When the wet-etch step in which aqueous H2F3⁻ breaks the Si-O bond of the SiO2 cluster model Si(OH)3-OSiH3 (3 further explicit waters, etchant at 1 mol/L, associative path) is calculated with r2SCAN-D4/SMD//B3LYP-D4 (remark: this method missed its lab check; the change with temperature is unreliable), the log10(k_Eyring/s⁻¹) per bond at 80 °C with 1 mol/L etchant is 4.6. When the intermediate in the aqueous cleavage of the Si-Si bond of Si(OH)3-SiH3 (a cluster model of silicon) by HF (6 further explicit waters, etchant at 1 mol/L, associative path; at this point: adduct) is calculated with B3LYP-D4/C-PCM, the length of the Si–Si bond to the leaving group is 2.353 Å, the new-bond length d(Si–F) is 1.789 Å and the entering group–reaction centre–leaving group bond angle is 86 deg.